The band of the symmetric Ru-C stretch of CH3 bonded to three Ru (one mode per cell) at the reacting site after the step OMe* → O* + CH3* (earlier: OMe is adsorbed alone) on bare (0001)-oriented Ru (1.0 nm² cell) was studied in PBEsol (remark: not checked against measurements; the product may have lower forms), where its infrared intensity per cell for polarization perpendicular to the surface equals 0.0 km/mol. Interstitial Au in B4C [Cm] was studied in r2SCAN with HSE06 band edges (remark: a lower state may be missing; spin-orbit coupling matters here, and is left out; less sure for a partly filled d or f shell; a charge may not be stable; an unsure finite-size correction; the host's gap may be too narrow), where its trap level E_t − E_v (+/2+) equals 0.03 eV and its trap depth E_c − E_t (+/2+) equals 3.77 eV.